Calculated properties

formula	system	functional	remark	result
Mo(110), with half a layer of O in threefold hollows (2×1)	F atom (bonded to Si; F-Si 1.57 Å; one of 2 alike) of intact adsorbed SiF4, coverage 0.89 per nm²	r²SCAN+rVV10	partly dissociated, with a bond stretched by over 18%; at best metastable, as a reacted form is lower	height above the topmost non-hydrogen atom of the adsorbate-free surface 2.7 Å
amorphous CaMgSi2O6	reaction Ca-O + H2O → Ca-OH + H-O of one molecule with one Ca-O bond, at one 2.27 Å bond picked as typical, with the attacked Ca bonded to 6 O, and the leaving O to 1 Si and 2 Ca at angles of 117° and 135° to the bond	transition-state theory on r²SCAN+rVV10	not checked against measurements; a learned potential made the glass; other bonds change too; includes the molecule's move from another atom, where it may react more easily; the attacked bond doesn't fully break; no tunnelling or back reaction	pre-exponential factor including the ZPE term at 25 °C (log10 of the value in s⁻¹) 13.5; pre-exponential factor including the ZPE term at 400 °C (log10 of the value in s⁻¹) 13.4; pre-exponential factor including the ZPE term at 900 °C (log10 of the value in s⁻¹) 13.5
bare a-InGaZnO$_{4}$	Ga atom (in C2H6Ga; bonded to 2 C, and to 2 O of the surface) of reacted GaMe3 (split into C2H6Ga (on O) and CH3 (on Ga)), coverage 0.86 per nm²	r²SCAN ΔSCF on r²SCAN+rVV10 geometries	its lab check passed, but had no case like this; one small patch, and a learned potential made the glass; other products may be lower	Ga 2p3/2 binding energy shift relative to the substrate peak 0.00 eV; initial-state part of BE(Ga 2p3/2) − BE(substrate Ga 2p3/2) 0.02 eV; final-state relaxation term in BE(Ga 2p3/2) − BE(substrate Ga 2p3/2) -0.02 eV
4H-SiC	B$_\text{C}$-N$_\text{C}$ complex, 4H polytype, charge +1, spin 1/2, on the hexagonal site of C and the quasi-cubic site of C, about C1 symmetry, nucleus: Si with 3 C at 1.87 to 1.91 Å and 1 B at 1.98 Å, 1.98 Å from the atom with the most spin	PBEsol on HSE06 geometries	the isotropic part lacks core polarization	²⁹Si isotropic hf coupling (A$_{xx}$ + A$_{yy}$ + A$_{zz}$)/3 -3.26 MHz; anisotropic part b of the silicon-29 hyperfine interaction (where A∥ = a + 2b) -7.58 MHz
(110) surface of NiF$_{2}$	reaction Ni(CH3)2* → Ni vacancy + Ni(CH3)2(g) at a top Ni atom (originally bonded to 5 F), 1.20 nm² cell	HSE06-D3(BJ)//r²SCAN+rVV10	not checked against measurements; another spin state is close in energy; includes a rearrangement of the surface	desorption energy of the etching product 2.54 eV
wurtzite Al0.67Sc0.33N with Ga on 16.7% of the cation sites	(0001) film at -1% biaxial strain, one quasi-random Al24Sc16Ga8N48 cell, single domain	DFT (PBEsol)	not checked against measurements	piezoelectric modulus e$_{33}$ 2.03 C m⁻²; piezoelectric modulus e$_{31}$ -0.74 C m⁻²; piezoelectric modulus e$_{15}$ -0.33 C m⁻²; e$_{31}$,f -1.93 C m⁻²
Si(001)/SiO$_{2}$ interface, model 2	Si dangling bond (backed by three Si, a centre of the Pb family) near the interface, 1.2 Å into the Si from interface 2, total charge 0, reaction: Si• + H2 → Si-H + H	r²SCAN + transition-state theory with a kT/h prefactor	one path at one site in one model; the released atom ends up bonded, not free; the same calculation in HSE06 missed its lab check	order of magnitude, log10(k/s⁻¹), of the forward rate with zero-point vibrational energy correction at 125 °C 8.4; order of magnitude, log10(k/s⁻¹), of the forward rate with zero-point vibrational energy correction at 400 °C 10.5; log10(k$_{reverse}$ [s⁻¹]) at 125 °C, incl. ZPE 7.2; log10(k$_{reverse}$ [s⁻¹]) at 400 °C, incl. ZPE 9.8
bare Cu(111)	tetrakis(dimethylamido)hafnium adsorbed on a full inhibitor layer of hexanethiol (bound by HexSH → C6H13S* + ½ H2; 6.1 per nm²), less one molecule per cell,, 1.48 nm² cell	optB88-vdW//r²SCAN+rVV10	not checked against measurements	molecular ΔE$_{ads}$ (negative for binding) -0.82 eV
reaction of [Cu(C$_{2}$H$_{4}$NO$_{2}$)(H$_{2}$O)$_{4}$]⁺ with C$_{2}$H$_{4}$NO$_{2}$⁻ in water yielding dissolved [Cu(C$_{2}$H$_{4}$NO$_{2}$)$_{2}$(H$_{2}$O)] plus 3 H$_{2}$O	ligand, in any protonation state: glycinate	PBE0-D3(BJ)/SMD//B3LYP-D4 with 12 explicit outer waters	the same calculation in ωB97M-V/SMD missed its lab check; the method's mean absolute error on like measurements is 2.2 log units	log K for binding at 25 °C 8.8
the 180° domain wall on (110) in polar orthorhombic (Pca21) Hf0.5Zr0.5O2	with the tetragonal pattern reversed and the polar layers in register, cations ordered in planes that alternate along b	HSE06 on r²SCAN+rVV10 geometries	not checked against measurements	domain-wall energy 201.1 mJ/m²; domain-wall propagation barrier for one step of the whole wall, O crossing the cation plane 56.9 mJ/m²
gas-phase dissociation GaH3(CO)⁺ → GaH3⁺ (as loosely held pieces) + CO	-	ωB97M-V//ωB97X-D3(BJ)	not checked against measurements	0 K dissociation energy 0.69 eV
the aqueous cleavage of the Si-Si bond of Si(OH)2-Si on an edge of a ten-atom cage cut from silicon and capped with H, as on a (100) face (a cluster model of silicon) by water	3 further explicit waters, in pure water, direct path with no adduct	ωB97M-V/SMD//B3LYP-D4	this method missed its lab check	G$_{rel}$ of the reactant complex (RC) at 25 °C, with the infinitely separated reactants set to zero 9.9 kJ mol⁻¹; Gibbs free energy of TS1 (Si–O formation, Si–Si cleavage and H transfer) relative to the separated reactants at 25 °C 66.1 kJ mol⁻¹; relative free energy of the post-cleavage intermediate carrying a new group on its center (25 °C, sum of isolated reactants set to zero) 53.5 kJ mol⁻¹; relative Gibbs energy of TS2 (2 H transfers, 25 °C, separated reactants = 0) 61.5 kJ mol⁻¹; relative Gibbs energy of the post-reaction complex (25 °C, separated reactants as zero) -83.7 kJ mol⁻¹
m-HfO$_{2}$	In$_\text{i}$, in the lowest form on its migration path	DFT (r2SCAN)	a rival form or path lies close; not checked against measurements	lowest principal value of the elastic dipole tensor for q = +1, E$_{F}$ = E$_{VBM}$ (positive = expansive) 11.6 eV; intermediate principal value of the force dipole tensor (elastic dipole, positive for dilation of the crystal) in the +1 charge state, E$_{F}$ at the valence band top 22.0 eV; maximum principal elastic dipole, charge +1, E$_{F}$ − E$_{VBM}$ = 0 (positive for expansion) 29.0 eV
amorphous Al$_{2}$O$_{3}$ film surface with an areal OH density of 7.2/nm²	reaction O-H* + Mo(NMe2)4 → O-Mo(NMe2)3* + HNMe2 (Mo(NMe2)4 = tetrakis(dimethylamido)molybdenum), 1.11 nm² cell, gas at 10 Pa	transition-state theory on rev-vdW-DF2//r²SCAN+rVV10	this method missed its lab check on sticking probabilities; a lower path may exist; a lower, reacted state exists; a structure isn't fully relaxed; one patch of a glass that a learned potential made; the slab has a lower form	base-10 logarithm of the per-site net rate in s⁻¹ at 150 °C, assuming no competing reactions 4.2; base-10 logarithm of the per-site net rate in s⁻¹ at 250 °C, assuming no competing reactions 3.5; base-10 logarithm of the per-site net rate in s⁻¹ at 350 °C, assuming no competing reactions 2.2; base-10 logarithm of the per-site net rate in s⁻¹ at 450 °C, assuming no competing reactions 1.2
Ga$_{2}$S$_{3}$ monolayer in the α-In$_{2}$Se$_{3}$ structural family	at -2% biaxial strain, uniform polarization reversal at fixed lattice, starting with the fourfold metal below and sixfold above, s is the path length over all atoms	r²SCAN+rVV10	not checked against measurements	height of the middle anion above the metals' mean at s = 0.29 Å 0.31 Å; height of the middle anion above the metals' mean at s = 0.57 Å 0.29 Å; height of the middle anion above the metals' mean at s = 0.84 Å 0.26 Å; height of the middle anion above the metals' mean at s = 1.12 Å 0.20 Å; height of the middle anion above the metals' mean at s = 1.39 Å 0.14 Å; height of the middle anion above the metals' mean at s = 1.64 Å 0.07 Å
amorphous SiO2 with 4.1 OH per nm²	reaction Mo(CO)6 → Mo(CO)5* + CO at a full inhibitor layer of HCOOH (bound by HCOOH + OH* → CHO2* + H2O; 4.1 per nm²), less one molecule per cell,, 1.45 nm² cell	HSE06-D3(BJ)//r²SCAN+rVV10	not checked against measurements; one patch of a glass that a learned potential made; the slab has a lower form	energy of the transition state with respect to the separated reactants 1.01 eV; activation barrier from the adsorbed state 1.80 eV; inhibitor-induced shift in transition-state energy (inhibited minus uninhibited surface, each at its best site) 0.76 eV; ΔE$_{rxn}$ (separated reactants → adsorbed products) 0.82 eV; overall energy change of reaction from isolated reactants to isolated products 0.96 eV